Calculated properties

Q: What does DFT-HSE06 give for tetragonal CdGa2GeAs4 (space group I-42m, No. 121) (temperature: 300)?
A: The phonon thermal conductivity along c at 300 K from Boltzmann transport calculations with the HSE06 hybrid functional is 13.41 W/mK.

Task: estimate the DFT-HSE06 result for ZnBe5O6 (space group P31m) (temperature: 300).
Answer: phonon thermal conductivity along c at 300 K from Boltzmann transport calculations with the HSE06 hybrid functional 47.00 W/mK

Task: estimate the DFT-HSE06 result for tetragonal ZnBeSe2 (space group P-4m2, No. 115) (temperature: 300).
Answer: phonon thermal conductivity along c at 300 K from Boltzmann transport calculations with the HSE06 hybrid functional 18.65 W/mK

Q: What does DFT-HSE06 give for LaSiP3 (space group Pna21) (temperature: 300)?
A: The phonon thermal conductivity along c at 300 K from Boltzmann transport calculations with the HSE06 hybrid functional is 8.80 W/mK.